crystal  symmetry  system  functional  remark  defect formation energy [eV]
trigonal Ag4 Cl1 I3  P3m1  neutral antisite chlorine on the iodine sublattice (site 2 of 3), 32-atom cell, from the pure elements  PET-OMat-S+D3(BJ) (machine-learned potential)  -  -0.4
MgAl2SiO6  P-3m1  neutral Mg-on-Al antisite, 40-atom cell, from the pure elements  r²SCAN+D4  doubtful: it includes the strain energy of another functional's geometry  3.2
TiSiC2  P3m1  neutral C vacancy (next to 1 Si and 3 Ti), 36-atom cell, from the pure elements  DFT (PBEsol)  -  1.0
monoclinic silicon(IV) oxide (SiO2)  C2  neutral copper interstitial defect, 36-atom cell, O-rich  RPBE  doubtful: it includes the strain energy of another functional's geometry  3.6
SnSi2Ge3  P3m1  neutral Ge-on-Sn antisite, 24-atom cell, from the pure elements  DFT (PBE)  -  -0.3
Hf4Al2CN  P-3m1  neutral B interstitial, 32-atom cell, from the pure elements  DFT (PBE)  -  0.5
monoclinic As1 Be1 Ge1 P1  Pm  neutral antisite beryllium on the germanium sublattice (site 2 of 2), 32-atom cell, from the pure elements  DFT (PBEsol)  doubtful: it includes the strain energy of another functional's geometry  0.6
tetragonal F1 N2 Rb1 W1  P4/mmm  neutral rubidium vacancy, 30-atom cell, from the pure elements  DFT (PBEsol)  doubtful: it includes the strain energy of another functional's geometry  2.9
M'-YTaO4  P2/c  neutral O vacancy (4-fold site), 24-atom cell, from the pure elements  DFT (PBE)  -  5.9
trigonal Ge1 Pd6 Si2  P3  neutral silicon vacancy (site 2 of 2), 27-atom cell, from the pure elements  PET-OMAD-S (machine-learned potential)  -  2.6
orthorhombic Al1 Ga1 N3 Sc1  Imm2  neutral gallium vacancy, 30-atom cell, from the pure elements  revPBE  doubtful: it includes the strain energy of another functional's geometry  4.7
WMoSi4  Pmmn  neutral B interstitial, 24-atom cell, from the pure elements  MACE-MPA-0 (machine-learned potential)  -  2.3